{"formula": "Mo0.25W0.75S2 on HgI2", "xc": "r2SCAN+rVV10 with HSE06 band edges", "remark": "this method failed a lab check: barrier for holes", "valence-band edge of HgI2 above that of Mo0.25W0.75S2 [eV]": -0.481}
{"formula": "Ni(111) on MgO(001) (rock salt structure)", "experiment": "Ni on MgO: work of adhesion 0.788 J/m² (liquid metal, sessile drop)", "xc": "r2SCAN+rVV10", "remark": "this method failed a lab check: a work of adhesion's change between two substrates", "interfacial work of separation [J m-2]": 1.08, "interfacial work of adhesion (bounded above by 2γ of the metal) [J m-2]": 1.08, "contact angle (CA) [deg]": 124}